{"formula": "α-cristobalite SiO2(101) with 4.9 single silanols per nm²", "case": "reaction O-Mg(C5H5)* + H2O + H2O → O-Mg(OH)* + CpH + H2O (co-reactant's ligand exchange; following O-H* + MgCp2 → O-Mg(C5H5)* + CpH; the grafted Mg is bonded to one O and one OH of the surface), 1.63 nm² cell", "xc": "r2SCAN+rVV10", "Mg-C distance at the transition state (a bond that the reaction breaks, longest of 5) [Å]": 3.04, "lower bound on the transition state's imaginary frequency [cm-1]": 885}